Calculated properties

amorphous InGaZnO4, Ga atom (bonded to 4 O; 3.36 Å from the defect) at interstitial H (charge -1; as H on metal; nearest metals Ga at 1.9 Å, In at 1.9 Å, Ga at 3.2 Å, Ga at 3.2 Å and Ga at 3.4 Å) by LAK on r2SCAN geometries (remark: such values missed their lab check; a learned potential made the glass; usually not the lowest form at this charge; includes a lasting rearrangement of the glass) → ⁷¹Ga QCC (C_Q) 13.6 MHz
third transition state in the aqueous cleavage of the Hf-O bond of Hf(OH)3-OHf(OH)3 (a cluster model of HfO2) by H2O2 (keeping its O-O bond), 3 further explicit waters, etchant at 1 mol/L, a path on which the metal first binds the new group; at this point: Hf-O forms and 2 H transfers by B3LYP-D4/C-PCM → Hf–O(leaving group) distance 2.187 Å, imag. freq. (abs. value) 736 cm-1, bond-forming Hf–O distance 2.149 Å, angle between the forming bond and the leaving-group bond 165 deg